First-principles data

- PKU-5 (Al4B6O15): r2SCAN ε∞ (r2SCAN) 2.59
- tetragonal Li₁₂Na₃RbGe₄O₁₆ (#87): r2SCAN ε∞ (r2SCAN) 2.73
- BeZnSi2As4 (I-4): r2SCAN ε∞ (r2SCAN) 10.30
- β-BiCsS₂ (#14): r2SCAN ε∞ (r2SCAN) 5.36
- orthorhombic NbCu₂KSe₄ (#40): r2SCAN ε∞ (r2SCAN) 5.66
- Sr2LaBiO6 (P21/c): r2SCAN ε∞ (r2SCAN) 4.23
- BiTaO4 (P-1): r2SCAN ε∞ (r2SCAN) 5.57
- orthorhombic Sc₂Ba₂O₅ (#46): r2SCAN ε∞ (r2SCAN) 3.98
- monoclinic Al₂InP₃ (#9): r2SCAN ε∞ (r2SCAN) 8.01
- tetragonal Zr₈Sc₂O₁₉ (#115): r2SCAN ε∞ (r2SCAN) 5.01
- CdBeTe2 (I-42d): r2SCAN ε∞ (r2SCAN) 7.35
- rhombohedral Sr₄BaO₅ (#166): r2SCAN ε∞ (r2SCAN) 3.62
- Li2Nb4O11 (C2/c): r2SCAN ε∞ (r2SCAN) 5.44
- monoclinic CdHgO₂ (#12): r2SCAN ε∞ (r2SCAN) 5.13
- hexagonal MgCsI₃ (#194): r2SCAN ε∞ (r2SCAN) 3.50
- orthorhombic Zn₂Cd₃TeSe₄ (#44): r2SCAN ε∞ (r2SCAN) 6.86
- monoclinic SbS₂ (#12): r2SCAN ε∞ (r2SCAN) 10.68
- trigonal ZnMgTeSe (#156): r2SCAN ε∞ (r2SCAN) 5.80
- triclinic Ti₃Sc₄O₁₂ (#2): r2SCAN ε∞ (r2SCAN) 5.32